According to r2SCAN+U, PbFeGe3O7(OH)2·H2O (P21/m) has an elastic stiffness C11 of 185 GPa, an elastic stiffness C12 of 63.9 GPa, an elastic stiffness C13 of 65.1 GPa, an elastic stiffness C22 of 193 GPa, an elastic stiffness C23 of 77.6 GPa and an elastic stiffness C33 of 141 GPa.